DFT results

## Al₂GeO₅ [No. 63]
r2SCAN results
heat of formation: -2.70 eV/atom

## AlFe₄GeO₈ [No. 4]
r2SCAN results
heat of formation: -1.86 eV/atom

## Be₁₆PtIr₄Ge₃ [No. 215]
r2SCAN results
heat of formation: -0.32 eV/atom

## Bi₅Ta₃ [No. 66]
r2SCAN+rVV10 results
heat of formation: 0.02 eV/atom

## Ag₂Cs₁₂S₅ [No. 139]
r2SCAN results
heat of formation: -0.93 eV/atom

## Cu₂CaO₂ [No. 141]
r2SCAN+U+rVV10 results
heat of formation: -1.63 eV/atom

## Fe6IrPd4Pt [P4/mmm]
r2SCAN results
heat of formation: -0.14 eV/atom

## Zr₂SiO₆ [No. 2]
r2SCAN results
heat of formation: -3.44 eV/atom

## VSi2P4 [R3m]
r2SCAN results
heat of formation: -0.34 eV/atom

## MoNi₂O₅ [No. 2]
r2SCAN+U results
heat of formation: -1.52 eV/atom

## VY₂Te₅ [No. 166]
r2SCAN+rVV10 results
heat of formation: -1.09 eV/atom

## CuZr₂Si [No. 59]
r2SCAN results
heat of formation: -0.61 eV/atom

## V₃ZnO₆ [No. 1]
r2SCAN+U results
heat of formation: -2.33 eV/atom

## TlBaF5 [Pnma]
r2SCAN+rVV10 results
heat of formation: -3.03 eV/atom

## In₂Si [No. 164]
r2SCAN results
heat of formation: 0.01 eV/atom

## Ir₂Ag₂O₅ [No. 36]
r2SCAN results
heat of formation: -0.62 eV/atom